DFT (r2SCAN) gives Ta at the coherent twin boundary of a Σ3 (111)[1$\bar{1}$0] symmetric tilt bicrystal of fcc Ir (substitutional at Ir site, 3.12 solute atoms/nm²) a shortest Ta-Ir distance of 2.71 Å, a Bader charge of the Ta solute of 1.76 e and an expansion normal to the boundary, relative to the clean one of 0.04 Å.